Simulation summary

crystal & symmetry & system & method & result \\
\hline
rhombohedral bismuth telluride & R-3m, rhombohedral & $\mathrm{Se_{Te}}$ (6-fold site), on 1 of 21 sublattice sites & DFT (LDA) & calculated highest occupied to lowest unoccupied eigenvalue gap 0.111 eV \\
YScIn2N4 & I-4m2 & (100) surface, 9.4 Å film & DFT-r2SCAN & ⟨d$_{NN}$⟩ 2.255 Å; separation of the film's two opposite outermost atomic planes 7.211 Å; minimum nearest-neighbour distance 2.179 Å \\